formula  space group  system  theory  result
Al₄Co₂CuRu  No. 12  iridium atom occupying a cobalt lattice site (Ir(Co)), 1 out of 8  DFT-PBEsol  DOS within ~0.4 eV of EF 0.396 states/eV per atom
AlBaMgPd  No. 160  (11-20) facet, 11.2 Å thick film  HSE12s  calculated E_gap 0.0 eV
Br₂Li₅N  No. 71  -  MS1  calculated minimum direct band gap 3.149 eV
RuZr₅  No. 12  (100) facet, 5.1 Å thick film  TM  E_vac − EF 3.6 eV
Be₄Hg₂Se₃Te₅Zn₂  No. 8  -  DFT (r2SCAN)  formation energy from the elements -0.4 eV per atom
S₂Se₆Sn₃Ta  No. 156  neutral sulfur vacancy (V(S)) (next to 3 Ta), 36-atom host supercell  r2SCAN+D3(BJ)  average outward relaxation of the first-neighbor shell around the defect 0.429 Å; greatest distance moved by any host atom 0.465 Å
Ti3V2C5  C2/m  -  r2SCAN+SOC  DOS within ~0.4 eV of EF 0.332 states/eV per atom
Ir₂Pt  No. 164  -  hybrid DFT (HSE06)  calculated E_gap 0.0 eV